Calculated properties

bare Si(001) slab with the (2×1) reconstruction, band of the rock of SiH3 bonded to Si (2 modes per cell) at the reacting site after the step SiH4(g) → SiH3* + H* (at the two atoms of one dimer (bare Si and bare Si)), 2.4 nm² per periodic cell / r2SCAN+rVV10 (remark: not checked against measurements; this method's intensities are noisy on Si and Ge, and weak ones by twofold or more; the product may have lower forms) / IR intensity per cell from the dynamic dipole normal to the surface: 0.7 km/mol